Simulation summary

1. reaction Ti(CH3)2Cp2* → Ti(CH3)2(Cp)* + (Cp)* on Al-terminated Al3Ti(110): harmonic transition-state theory on RPBE//rev-vdW-DF2 (remark: it probably has a faster way to split; only an estimate, as no saddle converged) log10 of the reverse rate constant in s⁻¹ at 300 °C, per site at unit coverages -2.1, log10 of the reactive sticking coefficient at 300 °C -21.7
2. polar orthorhombic (Pca21) HfO2 with Gd on 12.5% of the cation sites and Nb on 12.5% of the cation sites, at zero stress, single quasirandom Hf24Gd4Nb4O64 supercell without domain walls, tensor axes: 1 long axis, 3 along P (P = 0 in fluorite): r²SCAN (remark: not checked against measurements) stiffness matrix element C11 300 GPa, stiffness matrix element C22 375 GPa, stiffness matrix element C33 363 GPa, stiffness matrix element C23 120 GPa, stiffness matrix element C13 84 GPa, stiffness matrix element C12 113 GPa
3. freestanding (11-20)-oriented α-Al2O3 (corundum structure, R-3c) film 4 cation layers thick, pristine surface, indexed using lattice parameters 4.8, 4.8 and 13.0 Å: PBEsol on r2SCAN+rVV10 geometries (remark: not checked against measurements) surface energy per unit area (mean of both faces) 2.15 J/m2, energy relative to the bulk α (corundum, R-3c) phase 596.9 meV per cation, magnitude of the vacuum potential step across the slab 0.00 eV
4. V_O near the interfaces of a Hf0.5Zr0.5O2/SiO2 bilayer on Si(001), 2.2 Å into the amorphous SiO2 from interface 1, the upper (001) face of Si against SiO2, at a site bonded to 2 Si, Fermi level at the VBM of Si, against O2 molecules: r²SCAN (remark: one site in one model; not checked against measurements) E^f (q = 0) 5.61 eV
5. C interstitial near SiO2 on polar-face 4H-SiC, 6.1 Å into the 4H-SiC from interface 2, the C face, (000-1), of 4H-SiC against SiO2, bonded to 1 C + 2 Si at charge +2, bonded to 4 Si at charge -2: HSE06 (remark: one site in one model; this method missed its lab check) C-13 isotropic hyperfine constant (A_iso) on the maximum-spin atom, charge state +1 39.0 MHz
6. otherwise H-covered Ge(001)-2×1, reaction CH3* + H* → CH4(g) (recombinative desorption) at the two atoms of one dimer (Ge-CH3 and Ge-H), 2.56 nm² cell: RPBE//r2SCAN+rVV10 (remark: not checked against measurements) ΔE_rxn (separated products) 0.37 eV, ΔE(ads. products), pre-desorption reaction energy 0.45 eV, ΔE_des of the gaseous product -0.08 eV
7. alpha-quartz silicon dioxide, carbon interstitial (C_i), most stable geometry for each charge state: HSE06 (remark: not checked against measurements) ε(-/2-) − E_v 6.88 eV
8. amorphous Ga-Zn oxide (Ga:Zn = 1:2), Ga atom (bonded to 4 O; 3.51 Å from the defect) at interstitial H (charge -1; as H on metal; nearest metals Zn at 1.6 Å, Zn at 1.7 Å, Zn at 2.9 Å, Ga at 3.0 Å and Zn at 3.2 Å): LAK on r2SCAN geometries (remark: such values missed their lab check; a learned potential made the glass; usually not the lowest form at this charge) ⁷¹Ga C_Q 16.8 MHz
9. HfPtAl (space group P-62c), r2SCAN structure: LAK + Boltzmann transport with a constant mean free path (remark: not checked against measurements) three-axis average of the transverse orbital MR at a field-mean free path product of 100 T nm 1.7 %, three-axis average of the transverse orbital MR at a field-mean free path product of 1000 T nm 49 %, longitudinal orbital magnetoresistance Δρ/ρ at Bℓ = 100 T nm, averaged over three axes 0.67 %, longitudinal orbital magnetoresistance Δρ/ρ at Bℓ = 1000 T nm, averaged over three axes 13 %
10. H3O⁺-mediated Ga–P bond hydrolysis in Ga(OH)2(H2O)–PH2 (GaP cluster model) in aqueous solution, 6 additional explicit water molecules, 1 M etchant, hydrolysis: ωB97M-V/C-PCM//B3LYP-D4 (remark: this method missed its lab check; the metal has fewer neighbors than in many solids, so may react far more easily than its film; the metal may hold too few waters; ωB97M-V's barriers on metals are below measured ones) free energy of activation ΔG_act (25 °C, max. rise from reactants or any prior minimum) 74.1 kJ mol⁻¹, base-10 logarithm of the per-bond Eyring rate in s⁻¹ at 25 °C and an etchant concentration of 1 mol L⁻¹ -0.2
11. ZrO2 (Pca2₁), single-domain (011) epitaxial film at -1% in-plane biaxial strain, 1 ∥ long axis, 3 ∥ polarization defined relative to the fluorite phase: r2SCAN+rVV10 (remark: not checked against measurements) stiffness matrix element C44 89 GPa, stiffness matrix element C55 96 GPa, stiffness matrix element C66 133 GPa
12. gas-phase reaction Sr(acnac)2 → Sr(acnac) + acnac, acnac: 4-methylamino-3-penten-2-onato: r2SCAN-D4//PBE0-D3(BJ) (remark: not checked against measurements) bond dissociation enthalpy (BDE) at 298 K 421.8 kJ mol⁻¹
13. diamond cubic Si (space group Fd-3m), Pt on Si's site next to interstitial Na, net spin 0 μB at charge +1 and 1 μB at charge 0: DD-r2SCAN (remark: the spin is unsure; such values missed their lab check) E_rel (q = +1, from the q = 0 geometry) 0.14 eV, S_HR in charge state +1, from the geometry of charge state 0 7.4, effective vibrational energy ħΩ of the charge +1 state along the +1/0 configuration coordinate 20 meV, E_rel (q = 0, from the q = +1 geometry) 0.14 eV, S_HR in charge state 0, from the geometry of charge state +1 10, effective vibrational energy ħΩ of the charge 0 state along the +1/0 configuration coordinate 13 meV
14. Y-substituted wurtzite Al0.67Sc0.33N (16.7% cation-site substitution), fully relaxed Al24Sc16Y8N48 supercell, one special quasi-random structure: PBEsol static dielectric constant perpendicular to c at fixed strain 11.22, static dielectric tensor component ε_33 at fixed strain 17.21
15. bare W(110), inhibitor layer of trimethoxy(propyl)silane (bound by Si(nPr)(OMe)3 → SiC5H13O2* + CH2O* + ½ H2), 1.48 nm² cell: RPBE//r2SCAN+rVV10 (remark: r2SCAN+rVV10 missed its lab check on layers' densities and losses; its electronic state is in doubt) θ_sat, until sites run out or further molecules gain over 1.8 eV less than the first 1.3 molecules per nm²
16. tantalum metal (Ta) (space group Im-3m, no. 229), scandium on a lattice site (Sc_Ta): r²SCAN Ω_rel (supercell size: 216 sites) 3.8 Å3, shortest defect–Ta distance 2.93 Å, net atomic charge of the Sc defect atom from Bader analysis 1.36 e
17. the reaction SiF3N(CH3)2* → N(CH3)2* + SiF3* on Co/Si-terminated CoSi(100): harmonic transition-state theory on rev-vdW-DF2 (remark: this method missed its lab check on barriers; a lower minimum than the products' lies just after the saddle; the saddle is mainly another motion than the bond's breaking) log10 of the reverse rate constant in s⁻¹ at 300 °C, per site at unit coverages 1.4
18. gas-phase reaction Si(CH3)3(OCH3) + Si(NH2)(OSiH3)3 → Si(CH3)3(NHSi(OSiH3)3) + CH3OH, second reactant: a molecular model of an amino group on oxide; surface modeled: silicon oxynitride: ωB97M-V//ωB97X-D3(BJ) Eckart tunneling correction factor for the highest transition state at 100 °C 1, Eckart tunneling correction factor for the highest transition state at 200 °C 1, Eckart tunneling correction factor for the highest transition state at 300 °C 1, Eckart tunneling correction factor for the highest transition state at 400 °C 1
19. gaseous TeH(OEt), name: ethoxohydridotellurium: ωB97M-V//ωB97X-D3(BJ) Te 5p AO contribution to the excess-electron MO (optimized anion) 66 %, O 2p AO contribution to the excess-electron MO (optimized anion) 23 %, residual weight of the relaxed anion's extra-electron orbital after projecting out the occupied free-atom shells 5 %, rms radius of the added electron's orbital at the anion equilibrium geometry 2.1 Å
20. cubic indium sesquioxide, oxygen vacancy (V_O), charge +1, spin 1/2, about C1 symmetry, nucleus: In with 5 O at 2.10 to 2.18 Å, 4.12 Å from the atom with the most spin: DD-PBE0 on HSE06 geometries (remark: probably depends on the cell's size) ¹¹⁵In nuclear quadrupole coupling constant 310 MHz, local spin population from Voronoi analysis 0.066 electrons
21. gas-phase ligand-exchange reaction RhF6 + Al(CH3)3 → Rh(CH3)F5 + Al(CH3)2F: r2SCAN-D4//ωB97X-D3(BJ) (remark: not checked against measurements; one step's saddle wasn't found in DFT) transition-state enthalpy at 298 K (relative to the separated reactants, quartet path, step 2 of 2) -288.3 kJ/mol
22. near-interface oxygen vacancy in a-ZrO2/a-SiO2, 0.3 Å into the amorphous ZrO2 from interface 1, total charge 0, reaction: the O vacancy + H2 → 2 H on its cations: r²SCAN (remark: one path at one site in one model; the H2 is bound to the site; may include a change elsewhere in the stack; not checked against measurements) transition-state energy relative to the isolated neutral site and gas-phase H2 0.58 eV, energy of the reaction-path end point relative to the neutral site and H2 at infinite separation -0.70 eV
23. amorphous form of ZrF4, reaction ZrCl2* + F* + SiCl4(g) → ZrCl3* + SiFCl3(g) at a top Zr atom (originally bonded to 6 F), cell area 1.39 nm²: ωB97M-V//r2SCAN+rVV10 (remark: not checked against measurements; a state may be metastable; one site of one small amorphous model) energy change on ligand uptake 0.24 eV
24. Zr-doped SnO2 (P42/mnm, 2.08% of Sn sites substituted, 5.7×10²⁰ cm⁻³), neutral dopants in a periodic supercell, undoped r2SCAN lattice parameters, without SOC: TASK on r2SCAN geometries (remark: not checked against measurements) v_doped/v_undoped (conduction band velocity, supercell folding corrected, at the filling level for one electron per dopant) 0.98, conduction-band spectral weight after unfolding, at the energy one electron per impurity atom would reach 97 %, Zr character of the conduction band at the Fermi level corresponding to one electron per dopant 0.2 %, replaced-atom character of the undoped conduction band at the energy corresponding to a filling of one electron per dopant 1.2 %
25. hafnium zirconate (HfZrO4) (space group Pc, no. 7), nitrogen interstitial (N_i), polar orthorhombic phase, Hf and Zr in alternate (001) planes, charge +2, spin 1/2, about C1 symmetry, nucleus: Hf with 7 O at 2.07 to 2.30 Å, 3.09 Å from the atom with the most spin: DD-PBE0 on HSE06 geometries (remark: the isotropic part lacks core polarization) isotropic hyperfine coupling constant of ¹⁷⁷Hf 24.6 MHz, b(¹⁷⁷Hf) in A∥ = a + 2b 3.32 MHz
26. amorphous InGaZnO4 (cooled at 270 K/ps), O atom (bonded to 1 Ga and 3 Zn; to 1 Ga and 2 Zn without the defect; 3.93 Å from the defect) at an O vacancy holding two H (charge +2; as one H on metal and a hydroxyl; the missing O was bonded to 2 In and 1 Ga; nearest metals Ga at 1.8 Å, In at 2.4 Å, Zn at 2.9 Å, In at 3.0 Å and In at 3.7 Å): LAK on r2SCAN geometries (remark: such values missed their lab check; a learned potential made the glass) ¹⁷O quadrupole coupling constant (C_Q) -2.89 MHz
27. amorphous ternary oxide containing indium and zinc in a mole ratio of 1 to 3, Zn atom (bonded to 4 O; 3.64 Å from the defect) at an O vacancy holding one H (charge +1; as H on metal; the missing O was bonded to 1 In and 3 Zn; nearest metals Zn at 1.9 Å, Zn at 2.0 Å, In at 2.3 Å, Zn at 2.4 Å and Zn at 3.1 Å): r²SCAN (remark: such values missed their lab check; a learned potential made the glass) ⁶⁷Zn C_Q 18.2 MHz, asymmetry parameter of the nuclear quadrupole interaction 0.87
28. reaction 2 NH* → NH2* + N* on Hf/N-terminated HfN(100): harmonic transition-state theory on RPBE//rev-vdW-DF2 (remark: the program warned about an electronic state; a lower minimum lies just before the saddle) log10 of the site-normalized forward rate constant in s⁻¹ at unit coverages, 200 °C 0.9, log10 of the site-normalized forward rate constant in s⁻¹ at unit coverages, 300 °C 2.7, log10 of the site-normalized forward rate constant in s⁻¹ at unit coverages, 400 °C 4.1
29. CO on clean Ir(111), molecular adsorbate, areal density 0.98 nm⁻²: rev-vdW-DF2 d_min(C_ads-Ir_surf) 1.85 Å
30. e + ReF → Re+ + F- + e (ion-pair production, gas phase): PBE0-D3(BJ)//ωB97X-D3(BJ) (remark: not checked against measurements; includes a large, rough spin-orbit shift; a ground state's spin is unsure) E_th (thermochemical, 0 K) 8.75 eV
31. gallium and tantalum co-doped Hf0.5Zr0.5O2, monoclinic P21/c polymorph, 12.5% and 12.5% of cation sites respectively, fully relaxed Hf12Zr12Ga4Ta4O64 supercell, one special quasi-random structure: LDA (remark: not checked against measurements) calculated band gap (counting any defect levels) 3.22 eV
32. the aqueous cleavage of the Si-O bond of Si(OH)3-OH by HF with HCl, 3 further explicit waters, etchant at 1 mol/L, its parts already together, associative path: r2SCAN-D4/SMD//B3LYP-D4 (remark: this method missed its lab check) ΔG_RC relative to isolated reactants (T = 25 °C) 6.4 kJ mol⁻¹, ΔG at 25 °C from the separated reactants to the first transition state (Si–F bond formation with hydrogen transfer) 52.6 kJ mol⁻¹, relative Gibbs energy of intermediate 1 (adduct, 25 °C, separated reactants = 0) 26.9 kJ mol⁻¹, ΔG(separated reactants → TS2) at 25 °C with 2 H transfers in TS2 31.5 kJ mol⁻¹, ΔG(separated reactants → adduct Int2) at 25 °C 17.3 kJ mol⁻¹, free energy of adduct intermediate IM3 with respect to the isolated reactants at 25 °C 14.7 kJ mol⁻¹